Calculated properties

formula, system, method, remark, mean size of the quadrupole coupling C_Q of ¹¹⁵In (over all) [MHz], mean size of the quadrupole coupling C_Q of ¹¹⁵In (over the 12 bonded to 5 O) [MHz], mean size of the quadrupole coupling C_Q of ¹¹⁵In (over the 12 bonded to 6 O) [MHz]
InGaZnO4 in the amorphous phase, "24 In atoms, defect-free, quenched sample 2", r2SCAN meta-GGA, "such values missed their lab check, which had only other elements; a learned potential made the glass", 189, 221, 156